- ordered Sn0.75Si0.25 (space group Pmma): LDA average volume per atom 29.2 Å³ per atom
- Al3NiIr2Ti3 (space group P-62m), +4.5% biaxial strain in the (0001) plane: LDA near-Fermi-level density of states (DOS, window half-width ≈ 0.2 eV) 0.687 states/eV per atom, total energy per atom referenced to zero strain 55.16 meV atom⁻¹, mean biaxial stress (tension positive) 12.88 GPa
- GaAgYCa (space group F-43m): r2SCAN average volume per atom 23.8 Å³ per atom
- ordered Hf0.5Zr1.5P (space group I4mm): HSE06 average volume per atom 18.1 Å³ per atom
- Ni2PdRu (space group P4/mmm), on the lattice of MnPdNi2: r2SCAN spin polarization near the Fermi level -59.28 %, largest local magnetic moment (spin contribution) 2.003 Bohr magnetons
- Zr2V (space group P6/mmm): HSE06 average volume per atom 20.2 Å³ per atom
- Sc2InGa2N5 (space group I4mm): LDA computed minimum direct band gap 0.692 eV
- Mg3Zn3S2Se2Te2 (space group P1): PET-MAD-S 1.6 (machine-learned potential) shear modulus (VRH average) 21.45 GPa, VRH Young's modulus 56.51 GPa, maximum zone-centre vibrational frequency of the computational cell 348.7 cm^-1, mixing energy relative to Zn3SSeTe and Mg3SSeTe in the Cm structure 21.87 meV atom⁻¹, Poisson's ratio from the Hill-averaged bulk and shear moduli 0.317, longitudinal wave velocity of the polycrystalline aggregate 4.425 km/s